Computed values

* Be3Co2Lu in P6/mmm: r2SCAN site magnetic moment (max.) 1.01 μB, Js 0.00 T, absolute spin polarisation at the Fermi level 0.0 %, energy change from FM to the most stable non-FM ordering -17 meV per magnetic atom
* CaGe2Ir2 in I4/mmm: r2SCAN density ρ 10.56 g/cm³, ΔE vs. competing phases -99 meV atom⁻¹, energy of cohesion 5.55 eV atom⁻¹, DOS at the Fermi level 0.25 per eV per atom
* MnRu in P63/mmc: PBE density ρ 9.90 g/cm³, ΔE vs. competing phases 44 meV atom⁻¹, energy of cohesion 5.29 eV atom⁻¹, DOS at the Fermi level 0.91 per eV per atom
* As2HgO6 in P-31m: r2SCAN+rVV10 magnetic moment per atom 0.00 μB per atom
* Al2LaPtSi in I4mm: PBE density ρ 7.02 g/cm³, energy of cohesion 5.20 eV atom⁻¹, DOS at the Fermi level 0.29 per eV per atom
* HgSi2O5 in Cmm2: r2SCANh calculated smallest direct gap 4.45 eV, density ρ 4.67 g/cm³, ΔE vs. competing phases 148 meV atom⁻¹
* Mn2NO3P in Cm: r2SCAN+rVV10 site magnetic moment (max.) 3.93 μB, Js 0.00 T, energy change from FM to the most stable non-FM ordering -103 meV per magnetic atom
* Cl2NaTl in Fd-3m: r2SCAN+rVV10 density ρ 4.64 g/cm³, ΔE vs. competing phases 40 meV atom⁻¹, energy of cohesion 3.17 eV atom⁻¹
* NaMnP in P4/nmm: r2SCAN ΔEf -0.62 eV atom⁻¹
* B2KNbO6 in R-3: r2SCAN density ρ 3.31 g/cm³, ΔE vs. competing phases 17 meV atom⁻¹, energy of cohesion 6.35 eV atom⁻¹
* B2BaO6Si in P21/c: G0W0 with spin-orbit coupling calculated Eg 8.36 eV
* Ba2CoO6Rh in Fm-3m: r2SCAN+U V/N 13.0 Å^3/atom
* platinum(IV) oxide in Pbcn: HSE06+D3 ΔEf -0.42 eV atom⁻¹; vs experimental value: PtO2 (phase not stated): formation enthalpy = -133.98 kJ/mol (298 K)
* AsAuSe4Tl2 in I-42m: r2SCAN+rVV10 ΔEf -0.16 eV atom⁻¹
* As4Fe3Ni in Pmc21: r2SCAN V/N 14.1 Å^3/atom
* LuNbO4 in P2/c: an optimally tuned hybrid (PBE-based) tuned short-range exact-exchange mixing parameter 23.5 %, Wannier spread Ω of the orbital used for tuning 1.13 Å²
* K4Na12Ba in P-6m2: r2SCAN magnetic moment per atom 0.00 μB per atom
* FeCl3 in Im-3: r2SCAN+U+rVV10 magnetic moment per atom 0.00 μB per atom
* Cs3Au3As2 in Cmcm: r2SCAN V/N 35.2 Å^3/atom
* B2Ni7Zr3 in R-3m: r2SCAN site magnetic moment (max.) 0.32 μB, Js 0.17 T, absolute spin polarisation at the Fermi level 7 %, energy change from FM to the most stable non-FM ordering 6 meV per magnetic atom
* RbGd3O4F2 in P-3m1: r2SCAN+rVV10 (remark: the magnetic order is undecided) magnetic moment per atom 0.70 μB per atom
* BiK2LaTe4 in P2/m: HSE06 calculated smallest direct gap 2.20 eV, density ρ 5.08 g/cm³, ΔE vs. competing phases 8 meV atom⁻¹
* F6LuRbYb in I4mm: the free ion's multiplets 300 K effective moment of the f-block ion in the free-ion limit 0.00 μB
* cesium hexafluorozirconate in Fm-3m: r2SCAN0 calculated smallest direct gap 10.85 eV, density ρ 3.98 g/cm³, ΔE vs. competing phases 36 meV atom⁻¹